Calculations on BiInY6CO (space group F-43m) with HSE12 yield a density of states within about 0.4 eV of the Fermi level of 0.479 states/eV per atom, a shear modulus (Hill average) of 53.33 GPa, a Young's modulus (Hill average) of 132.2 GPa, a highest zone-centre vibration of the computed cell of 464.1 cm⁻¹, an energy of mixing from Y6InBiO2 and Y6InBiC2 in the Fm-3m structure of -27.89 meV/atom and a Poisson's ratio (Hill average) of 0.239.
Calculations on SnTi4GeAs2Te4 (space group I-42m) (at a pressure of 3 GPa) with rVV10 yield a density of states within about 0.4 eV of the Fermi level of 0.600 states/eV per atom.
Calculations on Hg3Zn3La2Si2 (space group C2) with AM05 yield a density of states within about 0.4 eV of the Fermi level of 0.300 states/eV per atom.
Calculations on GaMg3Sr (space group Cmcm) with r²SCAN yield a density of states within about 0.4 eV of the Fermi level of 0.523 states/eV per atom and a highest zone-centre vibration of the computed cell of 269.0 cm⁻¹.
With optPBE-vdW, we obtain for ScAu4Zn (space group P-1) a density of states within about 0.4 eV of the Fermi level of 0.388 states/eV per atom.
With r²SCAN, we obtain for Al4Sb3N (space group Cm) a density of states within about 0.4 eV of the Fermi level of 0.189 states/eV per atom.
Calculations on Pb7Ge4Si (space group P3m1) with HSEsol+SOC yield a density of states within about 0.4 eV of the Fermi level of 0.284 states/eV per atom.
Calculations on Ga3Y6Cd2Si (space group I4mm) with HSE yield a density of states within about 0.4 eV of the Fermi level of 0.446 states/eV per atom.